Ag adatom on bare InAs(110) by r2SCAN+rVV10 -> distance to the nearest As atom (at its lowest site) 2.78 Å, height above the clean surface's outermost atom (at its lowest site) 0.46 Å, Bader charge (at its lowest site) 0.09 e, magnitude of its Hirshfeld spin moment (at its lowest site) 0.26 μB